According to PBEsol, HfRuMoN3 (I4mm, no. 107) (8 GPa) has a unit-cell parameter a of 3.092 Å, a c lattice constant of 12.92 Å, a ρ of 11.23 g/cm³, a mean NN distance of 2.030 Å, a minimum first-shell distance around Mo of 1.932 Å and a longest Mo bond length in the first coordination shell of 1.932 Å.

At the PBEsol level, YAlO3 (R-3c, no. 167) (ε_[0001] = +0.5%, uniaxial) shows an E_strain of 0.221 meV/atom and a uniaxial stress (tension positive) of 1.670 GPa.

According to HSEsol, rutile HfO2 (P42/mnm) (+1.2% uniaxial strain along [100]) has a computed band gap of 5.50 eV. As measured, unstrained HfO2 (phase not stated) has a band gap of 5.8 eV.

According to r²SCAN, MgHfO3 (R3m, no. 160) has an average volume per atom of 13.8 Å³/atom.

At the PBE level, a 2D form of MoSe2 (isotropic in-plane strain of +1.5%) shows a frequency of the lowest Γ-point optical mode (negative values denote imaginary frequencies) of 159.8 1/cm.

At the r²SCAN level, GeInSbSe4 (I-4m2, no. 119) shows a computed band gap of 0.00 eV.

At the LDA level, a 2D form of Sb2SeTe2 (isotropic in-plane strain of -3%) shows an E_strain of 15.37 meV/atom and a mean in-plane stress (σxx + σyy)/2 (negative in compression) of -2.907 N/m.

At the PBEsol level, Mg4ZnO5 (I4/mmm) shows an electron effective mass of 0.33 m_0.

According to SevenNet-0 (machine-learned potential), Hg2SSe (P3m1) (+3% biaxial strain in the (0001) plane) has an E_strain of 10.50 meV/atom and a mean in-plane stress (negative in compression) of 1.881 GPa.

According to MS2, Ga2AlP2As (P3m1) has an electron effective mass of 0.37 m_0.

At the PBE level, Hg3SeTe2 (P3m1, no. 156) (remark: doubtful) shows a shear modulus (VRH average) of 12.02 GPa, a VRH-averaged elastic modulus E of 32.47 GPa, a single-crystal elastic constant C11 of 55.35 GPa, a single-crystal elastic constant C12 of 29.46 GPa, a single-crystal elastic constant C13 of 23.31 GPa and a single-crystal elastic constant C33 of 62.85 GPa.

At the PBE level, Mg4HgO5 (R-3m, no. 166) shows an electron effective mass of 0.37 m_0.